At the r²SCAN + spin-orbit coupling level, MnSbF$_4$ (space group I4$_1$/amd, No. 141) shows an orbital moments (spins along c, Mn) of 0.003 μB, an orbital moments (spins along a, Mn) of 0.001 μB and an orbital moments (spins along a, Sb) of -0.056 μB.
At the r²SCAN+rVV10 and r²SCAN level, Al$_2$Te$_5$ (space group Cmc2$_1$, No. 36) shows an electron polaron mass of 0.47 m_e.
According to r²SCAN+rVV10, a Cu$_3$NbSe$_4$(100)/Si(100) junction has a work of separation of 0.63 J/m² and an interface dipole of 0.20 eV.
At the r2SCAN level, LuCoSn (space group Pnma) shows a Curie Weiss temperature of -105 K. When LuCoSn (Pnma) is measured, the Curie-Weiss temperature is 31 K (TiNiSi type).
At the r2SCAN level, a neutral Ga vacancy in Mg2GaPN4 (space group Pmn21) (Ga-rich) (remark: ends as Mg on Ga's site beside a vacancy of Mg) shows a defect formation energy of 6.62 eV.
According to r²SCAN + spin-orbit coupling, Fe$_3$Ni (space group P4/mmm, No. 123) has a magnetic anisotropy constant of 0.21 MJ/m³, a magnetic anisotropy energy of 0.015 meV per magnetic atom, a magnetic anisotropy field of 0.23 T, a magnetic hardness parameter of 0.22 and a bound on the energy product of 371 kJ/m³.
According to r2SCAN, the 193Ir Mössbauer effect in Mg$_6$IrAu$_5$ (space group Cmmm, No. 65) has a quadrupole splitting (Ir) of 0.56 mm/s, a field gradient Vzz (Ir) of 3.36 ×10²¹ V/m² and a field gradient's asymmetry (Ir) of 0.73.
According to r²SCAN shifted to the HSE06 gap + spin-orbit coupling, Ag$_2$BiAlS$_4$ (space group Pmn2$_1$, No. 31) has a direct absorption at 589 nm of 5.2 per μm.
At the HSE06 + spin-orbit coupling level, n-type conduction in 15R-ZnS (space group R3m, No. 160) shows a Seebeck coefficient at 900 K (doping 1e+18 per cm³) of -434 μV/K and a Seebeck coefficient at 900 K (doping 1e+19 per cm³) of -242 μV/K.
According to r²SCAN+rVV10, Cs$_2$Ag$_2$Cd (space group R-3m, No. 166) has a field gradient Vzz (Cd) of 17.3 ×10²¹ V/m² and a field gradient's asymmetry (Cd) of 0.00.
According to r2SCAN, CrNi$_3$Pd$_4$ (space group C2/m, No. 12) has a calculated band gap of 0.00 eV.
At the r²SCAN with HSE06 band edges level, the point defect Ba$_{i}$ in Ba$_5$Bi$_2$O$_{10}$ (space group Cc, No. 9) (in equilibrium with the phases into which the crystal would decompose) (remark: further charges may be stable) shows a formation energy with Fermi level in mid gap of 1.81 eV.
According to r²SCAN+rVV10, BaGa$_2$GeSe$_6$ (space group P1, No. 1) has a rms displacement at 298 K (Ba, a) of 0.157 Å, a rms displacement at 298 K (Ba, b) of 0.159 Å, a rms displacement at 298 K (Ba, c) of 0.155 Å, a rms displacement at 298 K (Ga, a) of 0.114 Å, a rms displacement at 298 K (Ga, b) of 0.108 Å and a rms displacement at 298 K (Ga, c) of 0.107 Å.
At the r²SCAN+U level, ZnNiP$_4$O$_{12}$ (space group C2/c, No. 15) (at 300 K) shows a median free path (heat carriers) of 18 nm and a median lifetime (heat carriers) of 6.1 ps.
According to r2SCAN, BaH$_2$SiP$_4$O$_{14}$ (space group P-1, No. 2) (at 600 K) has a median lifetime (heat carriers) of 1.2 ps.
At the r2SCAN level, the 193Ir Mössbauer effect in Zr$_2$Co$_2$Ir$_2$ZnIn (space group P-4m2, No. 115) shows a quadrupole splitting (Ir) of 0.09 mm/s, a field gradient Vzz (Ir) of 0.56 ×10²¹ V/m² and a field gradient's asymmetry (Ir) of 0.34.